DFT results

Compound	Space group	Case	Functional	Remark	Calculated offset of the absorption edge above Eg [eV]	n at 589 nm	Refractive-index anisotropy at 589 nm
rhombohedral Ba2CaB2N4	R-3m	gap: HSE06, wavelength: 589, thickness: 500	an independent-particle absorption spectrum (r2SCAN, shifted to HSE06's gap)	-	0.40	2.12	0.043
triclinic NdTiSbO6	P-1	gap: HSE06, wavelength: 589, thickness: 500	an independent-particle absorption spectrum (r2SCAN, shifted to HSE06's gap)	4f levels left out	0.42	2.05	0.096